compound, space group, method, remark, lowest optical phonon at the zone centre (negative if imaginary) [cm⁻¹]
Pb2TiZrO6, Amm2, MACE-MPA-0 (machine-learned potential), doubtful: it relaxed to a cell whose proportions differ from the given one's by over 8%, 36.82